With DFT-HSE06, we obtain for Al on Ga's site next to Mg on Ga's site in β-Ga2O3 [C2/m] (in its lowest form at each charge) (remark: not checked against measurements) a relaxation volume ΔV_rel of the 0 charge state of 0.5 Å3.
With DFT-PBEsol, we obtain for the band of the C-H stretch of CH bonded to two C and O (one mode per cell) at the reacting site after the step O-AlMe(OiPr)* + H2O → O-Al(OH)(OiPr)* + CH4 (earlier: AlMe2(OiPr) monomer binds at O-H and loses Me as CH4) on amorphous InGaZnO4 surface with 6.9 OH groups per nm² (simulation cell of 1.2 nm²) (remark: not checked against measurements; one small patch, and a learned potential made the glass; the product may have lower forms; rough, from few k-points) a per-cell infrared absorption intensity summed over x and y in the surface plane of 2.0 km/mol.
Calculations on C on O's site next to Ca on Al's site in alpha-Al2O3 [R-3c] (in its lowest form at each charge) with DFT-r2SCAN (remark: the pair may not be bound; the supercell may bias an open shell's anisotropy; not checked against measurements) yield a min eig(Pij), elastic dipole tensor, q = -2, EF − E_VBM = 0 (positive for expansion) of 15.5 eV, an intermediate principal value of the elastic dipole tensor (positive = expansive) for charge state -2, Fermi level at the VBM of 40.4 eV and a largest principal value of the elastic dipole tensor in charge state -2 with the Fermi level at the VBM (positive for lattice expansion) of 43.3 eV.
With r2SCAN+rVV10, we obtain for the reaction Ge-Se + HF → Ge-F + H-Se of one molecule with one Ge-Se bond in amorphous-phase GeSe2 (reaction product at one 2.44 Å bond chosen for a low-energy saddle point, where the attacked Ge had 2 Se neighbours and the leaving Se had 2 Ge, its other bond lying at 94° to this one) (remark: a learned potential made the glass; the attacked bond doesn't fully break) a Ge···Se separation of the attacked centre and the leaving atom of 2.90 Å, a Ge–F distance (attacked atom to the molecule's F) of 1.80 Å, a separation between the incoming molecule's F and the transferred H of 2.78 Å and a separation between the departing selenium and the hydrogen being transferred of 1.48 Å.
With LAK on r2SCAN geometries, we obtain for an O atom (bonded to 2 Ga and 1 Zn at 1.80 to 1.99 Å) in amorphous Ga-Zn mixed oxide with a molar Ga-to-Zn ratio of 5:1 (pristine structure from quench run 3) (remark: such values missed their lab check; a learned potential made the glass) a ¹⁷O quadrupolar coupling constant C_Q of 4.51 MHz.
Calculations on the reaction TiI4* + SiI3* → TiI3* + SiI4* on Si/Ti-terminated C54-TiSi2(131) (axes a < b < c) with harmonic transition-state theory on rev-vdW-DF2 (remark: this method missed its lab check on barriers; only an estimate, as no saddle converged; a reactant or product has no intact minimum) yield a log10 k_fwd (s⁻¹ per site, unit coverages) at 200 °C of 0.5, a log10 k_fwd (s⁻¹ per site, unit coverages) at 300 °C of 2.6 and a log10 k_fwd (s⁻¹ per site, unit coverages) at 400 °C of 4.1.
Calculations on one HF molecule on free-standing graphene with a divacancy whose 4 rim atoms are replaced by N (in its physisorption well) with r2SCAN+rVV10 yield a largest shift in position of a sheet atom of 0.07 Å and a net spin magnetic moment μs of 0.00 Bohr magnetons.
With RPBE//rev-vdW-DF2, we obtain for Ir(CH2CHCH2)(CO)* → Ir(CH2CHCH2)* + CO* on Ir(100) (remark: this method puts whole depositions too far uphill) a reaction energy for separately adsorbed reactants and products of -0.16 eV.
Calculations on an O atom (bonded to 2 In and 2 Zn at 2.04 to 2.24 Å) in amorphous In-Zn mixed oxide with a molar In-to-Zn ratio of 2:1 (pristine structure from quench run 7) with r2SCAN with semicore states (remark: such values missed their lab check; a learned potential made the glass) yield a ¹⁷O quadrupolar coupling constant C_Q of 1.81 MHz.
With rev-vdW-DF2, we obtain for the reaction RhO(EtCp)* → Rh(EtCp)* + O* on Rh(100) a TS Rh···O distance (bond cleavage) of 2.81 Å, an imaginary frequency of the transition state (magnitude, rigid slab) of 54 cm-1, a Q_ads^TS (Bader, net) of -0.93 e and a zero-point energy contribution to the forward activation barrier of -0.02 eV.
Calculations on the recoil ejection of HfCl from the surface of monoclinic HfO2(-111), OH-terminated with 2.3 terminal and 2.3 bridging groups per nm², to which 0.8 HCl per nm² were added (recoil group: whole HfCl, direction: outward normal, Hf-O bonds to surface: 6, depth of group's Hf below highest atom: 2.41 Å, cell: 1.31 nm², temperature: 0 K) with r2SCAN molecular dynamics (remark: not checked against measurements; may be off, as the trajectory didn't conserve energy well; it passes close to another atom; the threshold for a recoil of one of its atoms alone could be quite different) yield a threshold recoil energy for ejection of Hf as HfClO(OH) of 14.5 eV.
With DFT-HSE06, we obtain for a substitutional Pt dopant (PtGe) in Ge (at the measured lattice, charge -1, spin 1/2, about Cs symmetry, nucleus: Ge with 4 Ge at 2.44 to 2.45 Å, 4.02 Å from the atom with the most spin, mean of 2 alike) (remark: sensitive to the k-mesh; rough, as it's sensitive to the k-mesh; the isotropic part lacks core polarization) a ⁷³Ge isotropic HF parameter a of -18.0 MHz and an anisotropic ⁷³Ge hyperfine coupling constant b (A∥ = a + 2b) of -2.33 MHz.
With RPBE, we obtain for a near-interface Al-O bond in amorphous Al2O3/β-Ga2O3(-201) (1.1 Å into the amorphous Al2O3 from interface 2, total charge 0, reaction: Al-O + H2 → Al-H + H-O) (remark: one path at one site in one model; not checked against measurements) a formation energy of the initial state from the neutral site and gas-phase H2 of 0.79 eV, an apparent activation energy relative to the separated neutral site and gas-phase H2 of 1.98 eV and a final-state energy relative to the isolated neutral site and gas-phase H2 of 1.95 eV.
Calculations on the reaction F* + SiMe3* → SiMe3F (ligand's removal by a reducing agent's fragment; following SiMe3F → SiMe3* + F*; the grafted Si is bonded to three Co of the surface) on unpassivated Co(0001) surface (surface supercell of 0.84 nm²) with rev-vdW-DF2//r2SCAN+rVV10 (remark: not checked against measurements; its electronic state is in doubt) yield a ΔE_rxn (adsorbed products, before desorption) of -0.39 eV and a desorption energy of the gaseous product of 0.38 eV.
Calculations on an O atom (bonded to 2 Ga and 2 Zn; to 1 Ga and 3 Zn without the defect; 3.52 Å from the defect) at interstitial H (charge -1; as a hydroxyl; nearest metals Zn at 2.4 Å, Zn at 2.5 Å, Ga at 2.6 Å, Ga at 2.7 Å and Zn at 2.7 Å) in amorphous Ga-Zn mixed oxide with a molar Ga-to-Zn ratio of 1:1 with HSE06 on r2SCAN geometries (remark: such values missed their lab check; a learned potential made the glass; metals trap two of the electrons; includes a lasting rearrangement of the glass) yield a ¹⁷O quadrupolar coupling constant C_Q of -3.94 MHz.
With RPBE on rescaled rev-vdW-DF2 geometries, we obtain for inward diffusion of N at the ferromagnetic Ni(111) surface (most weakly bound atom of a 4.2 atoms/nm² N adlayer (2 per cell), the rest remaining adsorbed, from its most stable subsurface site within 2.15 Å of the surface to its most stable site at a depth of 2.15–4.3 Å) (remark: not checked against measurements; not the effective barrier, as the route passes a lower minimum that would trap the atom) a saddle-point energy relative to the initial site, ZPE not included of 1.78 eV.